When NaVO₂F₂ in P2₁ is calculated with G₀W₀@r2SCAN, the calculated Eg,dir − Eg (G0W0, no excitonic effects) is 0.65 eV.

We ran HSE on Y₁₆Zr₁₅TiO₅₆ in R3̄m and found that its calculated band gap is 4.43 eV.

When the MnP-type PdGe (101) surface is calculated with r²SCAN, the γ_surf is 1.20 J/m2.

When the cubic Laves phase LaAl₂ (100) surface is calculated with r²SCAN, the work function Φ is 3.15 eV.

When the (11-20) surface of La5Sb3 in P63/mcm is calculated with r²SCAN, the work function Φ is 2.79 eV.

When YCu3S3 in R-3 is calculated with r²SCAN, the ΔEf is -1.01 eV atom⁻¹.

We ran RPA, on RPBE's structures on the (0001) surface of Zr2Co3Ga in P63/mmc and found that its CO adsorption energy E_ads calculated within the random-phase approximation (RPA) is -1.60 eV.

We ran r2SCAN+U on RaSr₃Ca₄Co₄(PO₄)₈ in P1 and found that its ρ is 4.08 g/cm³ and its energy relative to competing phases is 26 meV/atom.

When Bi₂₄OsSb₇S₄₈ in P1 is calculated with r2SCAN+rVV10, the calculated band gap is 0.57 eV.

We ran r²SCAN on Sc4CS2 in Cmmm and found that its equilibrium crystal shape (ECS) elongation is 1.18, its equilibrium morphology flatness is 1.017, its fractional area of the dominant set of symmetry-equivalent faces on the Wulff polyhedron is 67 %, its weighted surface energy of the Wulff shape is 0.89 J/m2, its formation energy of a 5 nm nanoparticle is -1.336 eV atom⁻¹ and its degree of sphericity of the equilibrium crystal habit is 0.83.

We ran r²SCAN on CdTi(BO₃)₂ in R3̄ and found that its shear modulus is 69 GPa and its Young's modulus is 181 GPa.

When BaDy₂MnO₅ in Pnma is calculated with r2SCAN+U, the ρ is 7.81 g/cm³ and the energy relative to competing phases is -2 meV/atom.

We ran r²SCAN on MgCdTe₂ in P4̄m2 and found that its ρ is 4.72 g/cm³, its energy relative to competing phases is 3 meV/atom and its cohesive energy is 2.64 eV atom⁻¹.

When RbAg₁₅Ga₁₆Se₂₄S₈ in P1 is calculated with HSE, the net magnetization is 0.00 Bohr magnetons per atom.

When RbLiMoO₄ in Cc is calculated with r2SCAN+rVV10, the K0 is 26 GPa.

We ran r2SCAN+rVV10 on a neutral missing Te atom (v(Te)) in Ac₂Ge₂Te in R3̄m and found that its net magnetic moment of the vacancy supercell relative to the pristine supercell is 0.00 μ_B.

We ran r²SCAN on the Ba₃Cu₄Sb₄ (801̄) surface in C2/m and found that its work function Φ is 3.43 eV.

We ran r²SCAN on the PdCuZn₃ (110) surface in I4mm and found that its γ_surf is 1.13 J/m2.

When the (111) surface of Ca2Au3As in Fmmm is calculated with r²SCAN, the work function Φ is 3.94 eV.

When MgZn4O5 in P3m1 is calculated with HSE06+D3, the net magnetization is 0.00 Bohr magnetons per atom.

When ZnGa₃ in Pm3̄m is calculated with r²SCAN, the ρ is 6.75 g/cm³, the energy relative to competing phases is 129 meV/atom, the cohesive energy is 2.37 eV atom⁻¹ and the density of states at the Fermi level is 0.30 per eV per atom.

When TiTaSbO₆ in Pna2₁ is calculated with r²SCAN, the net magnetization is 0.00 Bohr magnetons per atom.

When Hf₂₀Ag₃BeSn₁₂ in P3̄1m is calculated with r²SCAN, the ΔEf is -0.38 eV atom⁻¹.

We ran r2SCANh on Ag4ZrIr3(SO4)8 in P-1 (remark: the magnetic order is undecided) and found that its largest local moment is 0.56 μ_B and its Js is 0.02 T.